DFT results

Ga-I, ε_biax = -3.6% in the (001) plane, all other strains zero / DFT (PBEsol) / lowest optical phonon at the zone centre (negative if imaginary) 92.08 cm⁻¹
CoNiAl2 in P4/mmm, at 8 GPa / DFT-LDA / lowest optical phonon at the zone centre (negative if imaginary) 204.5 cm⁻¹
S in P3_121 / PET-OMAD-S+D3(BJ) (machine-learned potential) (remark: doubtful: it relaxed to a cell whose proportions differ from the given one's by over 8%) / lowest optical phonon at the zone centre (negative if imaginary) 180.8 cm⁻¹
FeCo7 in Pmm2 / MACE-MPA-0 (machine-learned potential) / lowest optical phonon at the zone centre (negative if imaginary) 79.39 cm⁻¹
CoNi4Cu5 in P-6m2 / EAM (force field) / lowest optical phonon at the zone centre (negative if imaginary) 36.12 cm⁻¹
Pb2SeTe in R-3m, under biaxial strain of +1% in the (0001) plane / PET-MAD-S 1.6 (machine-learned potential) / lowest optical phonon at the zone centre (negative if imaginary) 29.45 cm⁻¹
CuAlO2 in P4mm / DFT (PBE) / lowest optical phonon at the zone centre (negative if imaginary) -322.0 cm⁻¹
ZrTiNb2N4 in R3m / PET-OMat-S (machine-learned potential) / lowest optical phonon at the zone centre (negative if imaginary) 105.4 cm⁻¹
Co2PtCu in Cm / EAM (force field) / lowest optical phonon at the zone centre (negative if imaginary) 98.84 cm⁻¹
ZnSiN2 in R3m, using the ZnGeN2 cell parameters / PET-MAD-S 1.6 (machine-learned potential) / lowest optical phonon at the zone centre (negative if imaginary) 184.2 cm⁻¹
WO3 in P4/nmm / DFT-LDA / lowest optical phonon at the zone centre (negative if imaginary) -143.9 cm⁻¹
InAl3As4 in P-43m, +2.25% uniaxial strain along [001] / DFT (PBE) / lowest optical phonon at the zone centre (negative if imaginary) 69.53 cm⁻¹